Simulation summary

* GeCl4 + GeH4 → GeHCl3 + GeH3Cl (gas-phase ligand exchange): transition-state theory with Eckart tunneling on r2SCAN-D4//ωB97X-D3(BJ) (remark: not checked against measurements) decadic logarithm of the reaction rate constant in cm³ per molecule per second at 100 °C in the high-pressure limit -36.6, decadic logarithm of the reaction rate constant in cm³ per molecule per second at 200 °C in the high-pressure limit -31.6, decadic logarithm of the reaction rate constant in cm³ per molecule per second at 300 °C in the high-pressure limit -28.3, decadic logarithm of the reaction rate constant in cm³ per molecule per second at 400 °C in the high-pressure limit -25.9
* silylation Pt(CH3)2(cod) + Si2Cl6 = Pt(SiCl3)(CH3)(cod) + SiCl3CH3, gas phase, cod: 1,5-cyclooctadiene: transition-state theory with Eckart tunneling on ωB97M-V//ωB97X-D3(BJ) (remark: not checked against measurements; part of the path wasn't followed, so the barrier may be higher) decadic logarithm of the reaction rate constant in cm³ per molecule per second at 100 °C in the high-pressure limit -34.6, decadic logarithm of the reaction rate constant in cm³ per molecule per second at 200 °C in the high-pressure limit -30.8, decadic logarithm of the reaction rate constant in cm³ per molecule per second at 300 °C in the high-pressure limit -28.3, decadic logarithm of the reaction rate constant in cm³ per molecule per second at 400 °C in the high-pressure limit -26.6
* TiF4 + GeH4 → TiHF3 + GeH3F (gas-phase ligand exchange): transition-state theory with Eckart tunneling on r2SCAN-D4//ωB97X-D3(BJ) (remark: not checked against measurements) decadic logarithm of the reaction rate constant in cm³ per molecule per second at 100 °C in the high-pressure limit -31.5, decadic logarithm of the reaction rate constant in cm³ per molecule per second at 200 °C in the high-pressure limit -27.4, decadic logarithm of the reaction rate constant in cm³ per molecule per second at 300 °C in the high-pressure limit -24.7, decadic logarithm of the reaction rate constant in cm³ per molecule per second at 400 °C in the high-pressure limit -22.8
* gas-phase reaction Nb(N(CH3)2)5 + CH3 → Nb(CH3NCH2)(N(CH3)2)4 + CH4: transition-state theory with Eckart tunneling on ωB97M-V//ωB97X-D3(BJ) (remark: not checked against measurements) decadic logarithm of the reaction rate constant in cm³ per molecule per second at 100 °C in the high-pressure limit -17.1, decadic logarithm of the reaction rate constant in cm³ per molecule per second at 200 °C in the high-pressure limit -16.3, decadic logarithm of the reaction rate constant in cm³ per molecule per second at 300 °C in the high-pressure limit -15.8, decadic logarithm of the reaction rate constant in cm³ per molecule per second at 400 °C in the high-pressure limit -15.3
* the gas-phase protolysis SiHI2N(CH3)2 + HI → SiI3N(CH3)2 + H2: transition-state theory with Eckart tunneling on ωB97M-V//ωB97X-D3(BJ) (remark: this method missed its lab check on rates) decadic logarithm of the reaction rate constant in cm³ per molecule per second at 100 °C in the high-pressure limit -35.3, decadic logarithm of the reaction rate constant in cm³ per molecule per second at 200 °C in the high-pressure limit -30.8, decadic logarithm of the reaction rate constant in cm³ per molecule per second at 300 °C in the high-pressure limit -27.8, decadic logarithm of the reaction rate constant in cm³ per molecule per second at 400 °C in the high-pressure limit -25.7
* the gas-phase protolysis MoHCp(CO)3 + N2H4 → MoH(NH2NH)(CO)3 + CpH: transition-state theory with Eckart tunneling on PW6B95-D3(BJ)//ωB97X-D3(BJ) (remark: the same calculation in ωB97M-V missed its lab check on rates) decadic logarithm of the reaction rate constant in cm³ per molecule per second at 100 °C in the high-pressure limit -34.5, decadic logarithm of the reaction rate constant in cm³ per molecule per second at 200 °C in the high-pressure limit -30.4, decadic logarithm of the reaction rate constant in cm³ per molecule per second at 300 °C in the high-pressure limit -27.7, decadic logarithm of the reaction rate constant in cm³ per molecule per second at 400 °C in the high-pressure limit -25.7
* gas-phase proton-transfer reaction MoO2F2 + H2O2 → MoO2(OOH)F + HF: transition-state theory with Eckart tunneling on r2SCAN-D4//ωB97X-D3(BJ) (remark: the same calculation in ωB97M-V missed its lab check on rates) decadic logarithm of the reaction rate constant in cm³ per molecule per second at 100 °C in the high-pressure limit -16.3, decadic logarithm of the reaction rate constant in cm³ per molecule per second at 200 °C in the high-pressure limit -15.9, decadic logarithm of the reaction rate constant in cm³ per molecule per second at 300 °C in the high-pressure limit -15.6, decadic logarithm of the reaction rate constant in cm³ per molecule per second at 400 °C in the high-pressure limit -15.4
* gas-phase oxidative addition of PH3 to Rh(Me-amd)(CO)2 to give RhH(Me-amd)(PH2)(CO)2, Me-amd: N,N'-dimethylacetamidinate: transition-state theory with Eckart tunneling on PBE0-D3(BJ)//ωB97X-D3(BJ) (remark: the same calculation in ωB97M-V missed its lab check on rates; may be far slower at low pressure) decadic logarithm of the reaction rate constant in cm³ per molecule per second at 100 °C in the high-pressure limit -21.7, decadic logarithm of the reaction rate constant in cm³ per molecule per second at 200 °C in the high-pressure limit -20.0, decadic logarithm of the reaction rate constant in cm³ per molecule per second at 300 °C in the high-pressure limit -18.9, decadic logarithm of the reaction rate constant in cm³ per molecule per second at 400 °C in the high-pressure limit -18.0
* the gas-phase protolysis W(CH3O)2Br3 + CH3OH → W(CH3O)3Br2 + HBr: transition-state theory with Eckart tunneling on r2SCAN-D4//ωB97X-D3(BJ) (remark: the same calculation in ωB97M-V missed its lab check on rates; overstated, as the saddle lies below the reactants; strong spin-orbit coupling is left out) decadic logarithm of the reaction rate constant in cm³ per molecule per second at 100 °C in the high-pressure limit -13.8, decadic logarithm of the reaction rate constant in cm³ per molecule per second at 200 °C in the high-pressure limit -14.0, decadic logarithm of the reaction rate constant in cm³ per molecule per second at 300 °C in the high-pressure limit -14.1, decadic logarithm of the reaction rate constant in cm³ per molecule per second at 400 °C in the high-pressure limit -14.1
* gas-phase protolysis Sc(Me-amd)Cp2 + CH3OH → Sc(CH3O)Cp2 + HMe-amd, HMe-amd: N,N'-dimethylacetamidine, Me-amd: N,N'-dimethylacetamidinate: transition-state theory with Eckart tunneling on ωB97M-V//ωB97X-D3(BJ) (remark: this method missed its lab check on rates; overstated, as the saddle lies below the reactants) decadic logarithm of the reaction rate constant in cm³ per molecule per second at 100 °C in the high-pressure limit -14.7, decadic logarithm of the reaction rate constant in cm³ per molecule per second at 200 °C in the high-pressure limit -14.9, decadic logarithm of the reaction rate constant in cm³ per molecule per second at 300 °C in the high-pressure limit -15.0, decadic logarithm of the reaction rate constant in cm³ per molecule per second at 400 °C in the high-pressure limit -15.1
* reaction GeH4(g) + SiH2Cl2(g) → GeH3SiHCl2(g) + H2(g): transition-state theory with Eckart tunneling on CCSD(T)//ωB97X-D3(BJ) (remark: not checked against measurements; its basis overbinds saddles with such heavy atoms, so the barrier is probably too low) decadic logarithm of the reaction rate constant in cm³ per molecule per second at 100 °C in the high-pressure limit -50.7, decadic logarithm of the reaction rate constant in cm³ per molecule per second at 200 °C in the high-pressure limit -42.8, decadic logarithm of the reaction rate constant in cm³ per molecule per second at 300 °C in the high-pressure limit -37.5, decadic logarithm of the reaction rate constant in cm³ per molecule per second at 400 °C in the high-pressure limit -33.8
* gas-phase proton-transfer reaction SnClI + HI → SnI2 + HCl: transition-state theory with Eckart tunneling on r2SCAN-D4//ωB97X-D3(BJ) (remark: the same calculation in ωB97M-V missed its lab check on rates; overstated, as the saddle lies below the reactants) decadic logarithm of the reaction rate constant in cm³ per molecule per second at 100 °C in the high-pressure limit -10.3, decadic logarithm of the reaction rate constant in cm³ per molecule per second at 200 °C in the high-pressure limit -10.9, decadic logarithm of the reaction rate constant in cm³ per molecule per second at 300 °C in the high-pressure limit -11.3, decadic logarithm of the reaction rate constant in cm³ per molecule per second at 400 °C in the high-pressure limit -11.6
* gas-phase oxidative addition Mo(EtCp)2 + CH3OH → MoH(CH3O)(EtCp)2: transition-state theory with Eckart tunneling on r2SCAN-D4//ωB97X-D3(BJ) (remark: the same calculation in ωB97M-V missed its lab check on rates; needs a change of spin, so may be far slower; another path, which needs no crossing of spins, may set the rate; may be far slower at low pressure) log10 of the high-pressure-limit rate constant (cm³ molecule⁻¹ s⁻¹) for the singlet pathway at 100 °C -19.7, log10 of the high-pressure-limit rate constant (cm³ molecule⁻¹ s⁻¹) for the singlet pathway at 200 °C -19.0, log10 of the high-pressure-limit rate constant (cm³ molecule⁻¹ s⁻¹) for the singlet pathway at 300 °C -18.4, log10 of the high-pressure-limit rate constant (cm³ molecule⁻¹ s⁻¹) for the singlet pathway at 400 °C -18.0
* gas-phase protolysis Sc(Me-amd)Cp2 + N2H4 → Sc(NH2NH)Cp2 + HMe-amd, HMe-amd: N,N'-dimethylacetamidine, Me-amd: N,N'-dimethylacetamidinate: transition-state theory with Eckart tunneling on ωB97M-V//ωB97X-D3(BJ) (remark: this method missed its lab check on rates; overstated, as the saddle lies below the reactants) decadic logarithm of the reaction rate constant in cm³ per molecule per second at 100 °C in the high-pressure limit -18.3, decadic logarithm of the reaction rate constant in cm³ per molecule per second at 200 °C in the high-pressure limit -16.2, decadic logarithm of the reaction rate constant in cm³ per molecule per second at 300 °C in the high-pressure limit -15.6, decadic logarithm of the reaction rate constant in cm³ per molecule per second at 400 °C in the high-pressure limit -15.5
* SnCl2 + SiH2I2 → SnClI + SiH2ClI (gas-phase ligand exchange): transition-state theory with Eckart tunneling on r2SCAN-D4//ωB97X-D3(BJ) (remark: not checked against measurements) decadic logarithm of the reaction rate constant in cm³ per molecule per second at 100 °C in the high-pressure limit -19.8, decadic logarithm of the reaction rate constant in cm³ per molecule per second at 200 °C in the high-pressure limit -18.9, decadic logarithm of the reaction rate constant in cm³ per molecule per second at 300 °C in the high-pressure limit -18.2, decadic logarithm of the reaction rate constant in cm³ per molecule per second at 400 °C in the high-pressure limit -17.7
* gas-phase reaction MoOF4 + SiCl(OSiH3)3 → MoOClF3 + SiF(OSiH3)3, second reactant: a molecular model of a chloride; surface modeled: silica: transition-state theory with Eckart tunneling on r2SCAN-D4//ωB97X-D3(BJ) (remark: not checked against measurements) decadic logarithm of the reaction rate constant in cm³ per molecule per second at 100 °C in the high-pressure limit -25.0, decadic logarithm of the reaction rate constant in cm³ per molecule per second at 200 °C in the high-pressure limit -23.0, decadic logarithm of the reaction rate constant in cm³ per molecule per second at 300 °C in the high-pressure limit -21.7, decadic logarithm of the reaction rate constant in cm³ per molecule per second at 400 °C in the high-pressure limit -20.8
* AlF3 + CH3C(O)OH → Al(CH3C(O)O)F2 + HF (protonolysis, gas phase): transition-state theory with Eckart tunneling on ωB97M-V//ωB97X-D3(BJ) (remark: this method missed its lab check on rates; in ωB97M-V at 300 °C it's limited by collisions, so only an upper bound; overstated, as the saddle lies below the reactants; the pair may be trapped as a complex) decadic logarithm of the reaction rate constant in cm³ per molecule per second at 100 °C in the high-pressure limit -9.4, decadic logarithm of the reaction rate constant in cm³ per molecule per second at 200 °C in the high-pressure limit -9.4, decadic logarithm of the reaction rate constant in cm³ per molecule per second at 300 °C in the high-pressure limit -9.6, decadic logarithm of the reaction rate constant in cm³ per molecule per second at 400 °C in the high-pressure limit -10.0
* MoF5 + SiH(CH3)3 → MoHF4 + SiF(CH3)3 (gas-phase ligand exchange): transition-state theory with Eckart tunneling on PBE0-D3(BJ)//ωB97X-D3(BJ) (ωB97X-V for some structures) (remark: not checked against measurements) decadic logarithm of the reaction rate constant in cm³ per molecule per second at 100 °C in the high-pressure limit -16.9, decadic logarithm of the reaction rate constant in cm³ per molecule per second at 200 °C in the high-pressure limit -16.6, decadic logarithm of the reaction rate constant in cm³ per molecule per second at 300 °C in the high-pressure limit -16.3, decadic logarithm of the reaction rate constant in cm³ per molecule per second at 400 °C in the high-pressure limit -16.1
* the gas-phase protolysis MoCl2F4 + HCl → MoCl3F3 + HF: transition-state theory with Eckart tunneling on PW6B95-D3(BJ)//ωB97X-D3(BJ) (remark: the same calculation in ωB97M-V missed its lab check on rates) decadic logarithm of the reaction rate constant in cm³ per molecule per second at 100 °C in the high-pressure limit -25.3, decadic logarithm of the reaction rate constant in cm³ per molecule per second at 200 °C in the high-pressure limit -22.9, decadic logarithm of the reaction rate constant in cm³ per molecule per second at 300 °C in the high-pressure limit -21.2, decadic logarithm of the reaction rate constant in cm³ per molecule per second at 400 °C in the high-pressure limit -20.0
* MoO2Br2 + Ga(CH3)3 → MoO2(CH3)Br + Ga(CH3)2Br (gas-phase ligand exchange): transition-state theory with Eckart tunneling on PBE0-D3(BJ)//ωB97X-D3(BJ) (remark: not checked against measurements; overstated, as the saddle lies below the reactants) decadic logarithm of the reaction rate constant in cm³ per molecule per second at 100 °C in the high-pressure limit -15.9, decadic logarithm of the reaction rate constant in cm³ per molecule per second at 200 °C in the high-pressure limit -15.8, decadic logarithm of the reaction rate constant in cm³ per molecule per second at 300 °C in the high-pressure limit -15.7, decadic logarithm of the reaction rate constant in cm³ per molecule per second at 400 °C in the high-pressure limit -15.6
* Co(CH2CHCH2)(CO)3 + (CH3)3CNH2 → Co((CH3)3CNH)(CO)3 + CH3CHCH2 (protonolysis, gas phase): transition-state theory with Eckart tunneling on r2SCAN-D4//ωB97X-D3(BJ) (remark: the same calculation in ωB97M-V missed its lab check on rates; needs a change of spin, so may be far slower) log₁₀ k∞ at 100 °C (triplet PES, k∞ in cm³ molec⁻¹ s⁻¹) -36.1, log₁₀ k∞ at 200 °C (triplet PES, k∞ in cm³ molec⁻¹ s⁻¹) -31.6, log₁₀ k∞ at 300 °C (triplet PES, k∞ in cm³ molec⁻¹ s⁻¹) -28.5, log₁₀ k∞ at 400 °C (triplet PES, k∞ in cm³ molec⁻¹ s⁻¹) -26.3
* gas-phase proton-transfer reaction Ta(CH3)3(OH)Cl + H2O → Ta(CH3)3(OH)2 + HCl: transition-state theory with Eckart tunneling on r2SCAN-D4//ωB97X-D3(BJ) (remark: the same calculation in ωB97M-V missed its lab check on rates) decadic logarithm of the reaction rate constant in cm³ per molecule per second at 100 °C in the high-pressure limit -16.6, decadic logarithm of the reaction rate constant in cm³ per molecule per second at 200 °C in the high-pressure limit -15.9, decadic logarithm of the reaction rate constant in cm³ per molecule per second at 300 °C in the high-pressure limit -15.4, decadic logarithm of the reaction rate constant in cm³ per molecule per second at 400 °C in the high-pressure limit -15.0
* gas-phase proton-transfer reaction SiHCl3 + CH3SH → SiHCl2SCH3 + HCl: transition-state theory with Eckart tunneling on PW6B95-D3(BJ)//ωB97X-D3(BJ) (remark: the same calculation in ωB97M-V missed its lab check on rates) decadic logarithm of the reaction rate constant in cm³ per molecule per second at 100 °C in the high-pressure limit -29.6, decadic logarithm of the reaction rate constant in cm³ per molecule per second at 200 °C in the high-pressure limit -26.4, decadic logarithm of the reaction rate constant in cm³ per molecule per second at 300 °C in the high-pressure limit -24.2, decadic logarithm of the reaction rate constant in cm³ per molecule per second at 400 °C in the high-pressure limit -22.7
* gas-phase ligand exchange Ni(dmap)2 + Si2H6 → NiH(dmap) + CH3N(CH3)CH2CH(CH3)OSiH2SiH3, dmap: 1-dimethylamino-2-propoxide: transition-state theory with Eckart tunneling on r2SCAN-D4//ωB97X-D3(BJ) (remark: not checked against measurements; needs a change of spin, so may be far slower; a path in another spin may be far faster) log₁₀ k∞ at 100 °C (triplet PES, k∞ in cm³ molec⁻¹ s⁻¹) -20.3, log₁₀ k∞ at 200 °C (triplet PES, k∞ in cm³ molec⁻¹ s⁻¹) -17.6, log₁₀ k∞ at 300 °C (triplet PES, k∞ in cm³ molec⁻¹ s⁻¹) -16.8, log₁₀ k∞ at 400 °C (triplet PES, k∞ in cm³ molec⁻¹ s⁻¹) -16.4
* gas-phase protolysis MnCp2 + HBr → MnCpBr + CpH: transition-state theory with Eckart tunneling on r2SCAN-D4//ωB97X-D3(BJ) (remark: the same calculation in ωB97M-V missed its lab check on rates; a ground state's spin is unsure) decadic logarithm of the reaction rate constant in cm³ per molecule per second at 100 °C in the high-pressure limit -13.1, decadic logarithm of the reaction rate constant in cm³ per molecule per second at 200 °C in the high-pressure limit -13.1, decadic logarithm of the reaction rate constant in cm³ per molecule per second at 300 °C in the high-pressure limit -13.1, decadic logarithm of the reaction rate constant in cm³ per molecule per second at 400 °C in the high-pressure limit -13.0
* the gas-phase reaction MoH2Cp2 + Si(OH)(NH2)3 → MoH2(OSi(NH2)3)Cp + CpH, second reactant: a molecular model of a silanol on nitride; surface modeled: silicon nitride: transition-state theory with Eckart tunneling on PW6B95-D3(BJ)//ωB97X-D3(BJ) (remark: not checked against measurements; another of the model's groups binds in the highest saddle, which may lie too low; part of the path wasn't followed, so the barrier may be higher) decadic logarithm of the reaction rate constant in cm³ per molecule per second at 100 °C in the high-pressure limit -37.4, decadic logarithm of the reaction rate constant in cm³ per molecule per second at 200 °C in the high-pressure limit -32.9, decadic logarithm of the reaction rate constant in cm³ per molecule per second at 300 °C in the high-pressure limit -30.0, decadic logarithm of the reaction rate constant in cm³ per molecule per second at 400 °C in the high-pressure limit -27.9
* Al(CH3)2Cl + GeH4 → AlH(CH3)Cl + GeH3CH3 (gas-phase ligand exchange): transition-state theory with Eckart tunneling on CCSD(T)//ωB97X-D3(BJ) (remark: not checked against measurements; its basis overbinds saddles with such heavy atoms, so the barrier is probably too low) decadic logarithm of the reaction rate constant in cm³ per molecule per second at 100 °C in the high-pressure limit -31.7, decadic logarithm of the reaction rate constant in cm³ per molecule per second at 200 °C in the high-pressure limit -27.9, decadic logarithm of the reaction rate constant in cm³ per molecule per second at 300 °C in the high-pressure limit -25.4, decadic logarithm of the reaction rate constant in cm³ per molecule per second at 400 °C in the high-pressure limit -23.6
* the gas-phase ligand exchange VOCl3 + Al(C2H5)3 → VO(C2H5)Cl2 + Al(C2H5)2Cl: transition-state theory with Eckart tunneling on r2SCAN-D4//ωB97X-D3(BJ) (remark: not checked against measurements; a lower saddle may exist; one step's saddle wasn't found in DFT; overstated, as the saddle lies below the reactants) decadic logarithm of the reaction rate constant in cm³ per molecule per second at 100 °C in the high-pressure limit -11.7, decadic logarithm of the reaction rate constant in cm³ per molecule per second at 200 °C in the high-pressure limit -12.6, decadic logarithm of the reaction rate constant in cm³ per molecule per second at 300 °C in the high-pressure limit -13.1, decadic logarithm of the reaction rate constant in cm³ per molecule per second at 400 °C in the high-pressure limit -13.5
* the gas-phase protolysis Ta(CH3)3Cl2 + N2H4 → Ta(NH2NH)(CH3)2Cl2 + CH4: transition-state theory with Eckart tunneling on PW6B95-D3(BJ)//ωB97X-D3(BJ) (remark: the same calculation in ωB97M-V missed its lab check on rates) decadic logarithm of the reaction rate constant in cm³ per molecule per second at 100 °C in the high-pressure limit -18.5, decadic logarithm of the reaction rate constant in cm³ per molecule per second at 200 °C in the high-pressure limit -18.0, decadic logarithm of the reaction rate constant in cm³ per molecule per second at 300 °C in the high-pressure limit -17.5, decadic logarithm of the reaction rate constant in cm³ per molecule per second at 400 °C in the high-pressure limit -17.2
* the gas-phase protolysis Pt(CH3)2(cod) + CH3CH2OH → Pt(CH3CH2O)(CH3)(cod) + CH4, cod: 1,5-cyclooctadiene: transition-state theory with Eckart tunneling on r2SCAN-D4//ωB97X-D3(BJ) (remark: the same calculation in ωB97M-V missed its lab check on rates) decadic logarithm of the reaction rate constant in cm³ per molecule per second at 100 °C in the high-pressure limit -30.0, decadic logarithm of the reaction rate constant in cm³ per molecule per second at 200 °C in the high-pressure limit -27.1, decadic logarithm of the reaction rate constant in cm³ per molecule per second at 300 °C in the high-pressure limit -25.1, decadic logarithm of the reaction rate constant in cm³ per molecule per second at 400 °C in the high-pressure limit -23.7
* gas-phase proton-transfer reaction BCl(NH2)2 + NH3 → B(NH2)3 + HCl: transition-state theory with Eckart tunneling on CCSD(T)//ωB97X-D3(BJ) (remark: the same calculation in ωB97M-V missed its lab check on rates) decadic logarithm of the reaction rate constant in cm³ per molecule per second at 100 °C in the high-pressure limit -20.5, decadic logarithm of the reaction rate constant in cm³ per molecule per second at 200 °C in the high-pressure limit -19.0, decadic logarithm of the reaction rate constant in cm³ per molecule per second at 300 °C in the high-pressure limit -18.0, decadic logarithm of the reaction rate constant in cm³ per molecule per second at 400 °C in the high-pressure limit -17.3
* NbI5 + (CH3)2NNH2 → Nb(CH3N(CH3)NH)I4 + HI (protonolysis, gas phase): transition-state theory with Eckart tunneling on ωB97M-V//ωB97X-D3(BJ) (remark: this method missed its lab check on rates; part of the path wasn't followed, so the barrier may be higher; overstated, as the saddle lies below the reactants) decadic logarithm of the reaction rate constant in cm³ per molecule per second at 100 °C in the high-pressure limit -15.4, decadic logarithm of the reaction rate constant in cm³ per molecule per second at 200 °C in the high-pressure limit -15.6, decadic logarithm of the reaction rate constant in cm³ per molecule per second at 300 °C in the high-pressure limit -15.7, decadic logarithm of the reaction rate constant in cm³ per molecule per second at 400 °C in the high-pressure limit -15.7